Simulation summary

With r2SCAN+rVV10, we obtain for Bi₂SnLa₆Te₃ (#12) a D(EF) of 0.38 per eV per atom.

Calculations on AlCo₂Sc₃ (#123) with r2SCAN yield a D(EF) of 0.37 per eV per atom.

With r2SCAN, we obtain for BaNbS3 (Pm-3m) a D(EF) of 0.28 per eV per atom.

With r2SCAN, we obtain for Zn₇Cu₄Mn (#2) a D(EF) of 0.27 per eV per atom.

Calculations on FeY₂ (#12) with r2SCAN yield a D(EF) of 0.73 per eV per atom.

With r2SCAN, we obtain for BaCaSi2 (Pmc21) a D(EF) of 0.36 per eV per atom.

Calculations on La₃Si₂O (#15) with r2SCAN yield a D(EF) of 0.55 per eV per atom.

Calculations on Al₆ZnNi₅ (#65) with r2SCAN yield a D(EF) of 0.29 per eV per atom.

With r2SCAN, we obtain for PtMgO₂ (#65) a D(EF) of 0.38 per eV per atom.

With r2SCAN, we obtain for CsCl-type PdYb a D(EF) of 2.22 per eV per atom.

With r2SCAN, we obtain for Bi₂YO₄Te (#123) a D(EF) of 0.13 per eV per atom.

Calculations on In₂Au₄Mg₂Ba₃ (#164) with r2SCAN yield a D(EF) of 0.61 per eV per atom.

With r2SCAN, we obtain for RhCa₂ (#225) a D(EF) of 0.85 per eV per atom.

With r2SCAN, we obtain for CuRhZr₂ (#11) a D(EF) of 0.55 per eV per atom.

Calculations on La₃Sb₂O (#62) with r2SCAN+rVV10 yield a D(EF) of 0.61 per eV per atom.

With r2SCAN, we obtain for VMn5Al4 (P4/mmm) a D(EF) of 0.47 per eV per atom.

With r2SCAN, we obtain for ZnNi₄Y₂P₃ (#115) a D(EF) of 0.43 per eV per atom.

With r2SCAN, we obtain for Nb3N2 (R-3c) a D(EF) of 0.51 per eV per atom.

Calculations on Al₁₁RhLa (#12) with r2SCAN yield a D(EF) of 0.37 per eV per atom.

Calculations on Ti₆C₄P (#63) with r2SCAN yield a D(EF) of 0.21 per eV per atom.

With r2SCAN, we obtain for Sn₃AgTi₅ (#193) a D(EF) of 0.62 per eV per atom.

With r2SCAN, we obtain for AgIrCa₄ (#15) a D(EF) of 0.53 per eV per atom.

Calculations on Mn₂ZrMgGe₂ (#99) with r2SCAN yield a D(EF) of 0.26 per eV per atom.

Calculations on V3CoRh6 (P21/m) with r2SCAN yield a D(EF) of 0.77 per eV per atom.